Computed values

compound & symmetry & system & functional & remark & result \\
\hline
gas-phase reaction AlMe2(OiPr) + NH3 → AlMe(NH2)(OiPr) + CH4 & - & - & ωB97M(2)//PBE0-D3(BJ) & not checked against measurements & ΔH(298 K) of reaction -92.7 kJ/mol \\
bare C54-TiSi2(001) & - & C atom (bonded to 3 H and C; C-C 1.52 Å) of intact adsorbed acetylacetone (enol), coverage 0.64 per nm² & r2SCAN ΔSCF on r2SCAN+rVV10 geometries & its lab check passed, but had no case like this; the thin slab distorts; the surface is metastable, as it has a lower form & C 1s binding energy (referenced to the Fermi level, calibrated to one measured line) 285.24 eV \\
a-Al$_{2}$O$_{3}$ with OH coverage of 7.2 nm⁻² & - & C atom (bonded to H, 2 C and Co; one of 5 alike) of intact adsorbed CoCp(CO)2, 0.90 nm⁻² coverage & r2SCAN+rVV10 & one small patch, and a learned potential made the glass; the surface is metastable, as it has a lower form & carbon–hydrogen bond length 1.08 Å; length of the shortest carbon–carbon bond 1.40 Å; upper end of the C–C bond-length range 1.44 Å; carbon–cobalt bond length 2.09 Å; height relative to the topmost heavy atom of the surface before adsorption 1.7 Å \\
In$_{2}$O$_{3}$ in the amorphous phase & - & In atom (bonded to 5 O at 1.97 to 2.38 Å), sample 4, generated by quenching, no defect introduced & HSE06 on r2SCAN geometries & such values missed their lab check, which had only other elements; a learned potential made the glass & QCC C_Q for In-115 -415 MHz \\
amorphous SiO$_{2}$ with 4.1×10¹⁴ OH/cm² & - & tris(acetylacetonato)ruthenium adsorbed on a full inhibitor layer of bis(dimethylamino)dimethylsilane (bound by SiMe2(NMe2)2 + H* → SiC4H12N* + C2H7N; 2.1 per nm²), supercell area of 1.45 nm² & optB88-vdW//r2SCAN+rVV10 & not checked against measurements; crowded by its periodic images; one patch of a glass that a learned potential made; the slab has a lower form & E$_{ads}$ of the molecule (negative = bound) -1.21 eV \\
amorphous HfO$_{2}$ with 6.7×10¹⁴ OH/cm² & - & reaction Ru(tmm)(CO)3 → Ru(tmm)(CO)2* + CO (Ru(tmm)(CO)3 = tricarbonyl(trimethylenemethane)ruthenium) at a full inhibitor layer of (dimethylamino)trimethylsilane (bound by SiMe3(NMe2) + H* → SiC3H9* + C2H7N; 2.5 per nm²), less one molecule per cell,, supercell area of 1.19 nm² & r2SCAN+rVV10 & an unconfirmed saddle; one patch of a glass that a learned potential made & d$_{TS}$(Ru–O), reacting atoms 2.62 Å; d$_{TS}$(Ru–C), reacting atoms 2.58 Å \\
CH$_{3}$ adsorbed on the Hf/N-terminated HfN(100) surface & - & - & detailed balance with unit sticking on rev-vdW-DF2 & this method missed its lab check on binding energies; the program warned about an electronic state & log10(k$_{des}$/s⁻¹) at 200 °C -10.1; log10(k$_{des}$/s⁻¹) at 300 °C -5.7; log10(k$_{des}$/s⁻¹) at 400 °C -2.7 \\
IrH(PF$_{3}$)$_{2}$(ads) → IrH(PF$_{3}$)(ads) + PF$_{3}$(ads) on Ir(111) & - & - & RPBE//rev-vdW-DF2 & this method puts whole depositions too far uphill & reaction energy at infinite separation of the adsorbed species -0.05 eV \\
bare Pt(111) & - & inhibitor layer of butanal (bound by butanal → C4H7O* + ½ H2), 1.67 nm² cell & rev-vdW-DF2//r2SCAN+rVV10 & r2SCAN+rVV10 missed its lab check on layers' densities and losses & saturation packing density, limited by available sites or by a loss of over 0.9 eV in energy gain relative to the first molecule 5.4 molecules per nm² \\
gaseous NbCl5(AsH3) & - & name: (arsine)pentachloroniobium & ωB97M-V//ωB97X-D3(BJ) & - & weight of Cl-centered 3p orbitals in the vertical-ionization hole orbital 52 %; weight of As-centered 4p orbitals in the vertical-ionization hole orbital 30 %; weight of As-centered 4s orbitals in the vertical-ionization hole orbital 7 %; weight of H-centered 1s orbitals in the vertical-ionization hole orbital 6 %; r.m.s. radius of the orbital that loses an electron on vertical ionisation 2.4 Å \\
rutile TiO2 with 1 Hf for Ti in 8 formula units & - & (001) film at +2% biaxial strain, space group C2, the ideal rutile cell's axes a ≤ b & DFT (LDA) & the same calculation in PBEsol on the r2SCAN+rVV10 structure missed its lab check & aa component of the electronic dielectric tensor 6.59; b-axis optical permittivity 6.59; optical dielectric constant along the c axis 8.13 \\
amorphous InGaZnO$_{4}$ generated with a cooling rate of 270 K/ps & - & O atom (bonded to 1 Ga and 3 Zn; 3.63 Å from the defect) at an O vacancy holding one H (charge -1; as H on metal; the missing O was bonded to 2 In and 1 Ga; nearest metals Zn at 1.7 Å, In at 2.0 Å, In at 2.5 Å, Zn at 3.0 Å and Ga at 3.5 Å) & LAK on r2SCAN geometries & such values missed their lab check; a learned potential made the glass; it may ionize in a larger cell; metals trap two of the electrons, and in HSE06 such forms are almost never as stable as charge +1 & electric quadrupole coupling constant C_Q of the O-17 nucleus -2.78 MHz \\
silicon-doped HfO$_{2}$, monoclinic P21/c polymorph, 6.25% cation-site doping & - & lattice-matched to the polar phase's (111) plane under 0% biaxial strain, own minimum-energy orientation, cation disorder from a single Hf$_{30}$Si$_{2}$O$_{64}$ SQS & DFT (r2SCAN) & not checked against measurements; the monoclinic phase is strongly distorted & minimum pseudocubic lattice parameter 5.028 Å; intermediate-length cell edge in the pseudocubic setting 5.166 Å; largest of the three pseudocubic cell lengths 5.409 Å \\
outward N diffusion at NiSi$_{2}$(111) (Si-terminated) & - & initial state: most stable subsurface site down to 2.58 Å, final state: most stable surface site, 2.0 N atoms nm⁻² & RPBE on rescaled rev-vdW-DF2 geometries & not checked against measurements; a whole plane shifted sideways, so it may depend on the slab's size & overall energy barrier without zero-point correction 0.75 eV \\
rutile (titanium(IV) oxide) & - & fluorine-on-oxygen substitution, charge 0, spin 1/2, about Cs symmetry, nucleus: O with 3 Ti at 1.88 to 2.02 Å, 2.02 Å from the atom with the most spin & DD-PBE0 on HSE06 geometries & the sign means little, as η is near 1 & ¹⁷O quadrupolar coupling constant C$_{Q}$ 1.19 MHz \\
Rh & Fm-3m & F trapped at a vacancy & RPBE on rescaled r2SCAN geometries & not checked against measurements & log10 of the vacancy concentration per host atom required to trap 50% of the F at 100 °C -45.6; log10 of the vacancy concentration per host atom required to trap 50% of the F at 400 °C -26.3; log10 of the vacancy concentration per host atom required to trap 50% of the F at 800 °C -17.3 \\